Calculated properties

| Formula | Space group | Theory | Result | measured |
|---|---|---|---|---|
| Pb2P2S6 | P21/c | r2SCAN+rVV10 | density 4.78 g/cm³; energy above competing phases -62 meV/atom; cohesive energy 3.73 eV/atom | density 4.814 g/cm³ (monoclinic, X-ray density) |
| Bi4Te2O9Br2 | P4mm | r2SCAN+rVV10 | density 8.20 g/cm³; energy above competing phases 26 meV/atom; cohesive energy 3.84 eV/atom | - |
| SrCaSn2S4 | P4mm | DFT (r2SCAN) | density 4.06 g/cm³; cohesive energy 4.18 eV/atom | - |
| Nb2V3Ga | R-3m | DFT (r2SCAN) | density 7.40 g/cm³; energy above competing phases 46 meV/atom; cohesive energy 5.12 eV/atom; states at Fermi level 0.67 per eV per atom | - |
| Na2NbSbO6 | P21/c | DFT (r2SCAN) | density 5.13 g/cm³; energy above competing phases 11 meV/atom; cohesive energy 5.07 eV/atom | - |
| MoB2C | R-3m | DFT (r2SCAN) | density 5.93 g/cm³; energy above competing phases 732 meV/atom; cohesive energy 6.01 eV/atom; states at Fermi level 0.31 per eV per atom | - |
| LiN2 | P63/mmc | DFT (r2SCAN) | density 2.00 g/cm³; energy above competing phases -15 meV/atom; cohesive energy 4.00 eV/atom; states at Fermi level 0.29 per eV per atom | - |
| AlPBr4Cl4 | P-43m | r2SCAN+D4 | density 2.45 g/cm³; energy above competing phases 44 meV/atom | - |
| HBO2 | Cc | r2SCAN+D4 | density 2.68 g/cm³; energy above competing phases 54 meV/atom | HBO2 (phase not stated): density 1.79 g/cm³ |
| Cs2Y2W3O13 | C2/c | DFT (r2SCAN) | density 5.11 g/cm³; energy above competing phases 83 meV/atom; cohesive energy 6.25 eV/atom | - |
| KLaTe2 | P-3m1 | r2SCAN+rVV10 | density 4.61 g/cm³; energy above competing phases 41 meV/atom; cohesive energy 4.24 eV/atom | - |
| Cs2TeS2 | Cmc21 | r2SCAN+rVV10 | density 4.27 g/cm³; energy above competing phases -38 meV/atom; cohesive energy 3.09 eV/atom | - |
| NaNiSb2 | P-3m1 | DFT-PBEsol | density 5.82 g/cm³; states at Fermi level 0.28 per eV per atom | - |
| Rb2OTe | Cmc21 | DFT (r2SCAN) | density 4.10 g/cm³; energy above competing phases 7 meV/atom; cohesive energy 3.07 eV/atom | - |
| LiAlO2 | Pna21 | DFT (r2SCAN) | density 2.72 g/cm³; energy above competing phases 6 meV/atom; cohesive energy 5.68 eV/atom | density 2.685 g/cm³ (β, orthorhombic) |
| Pd3Tl2Se2 | R-3m | DFT (r2SCAN) | density 9.88 g/cm³; energy above competing phases -18 meV/atom; cohesive energy 3.47 eV/atom; states at Fermi level 0.50 per eV per atom | - |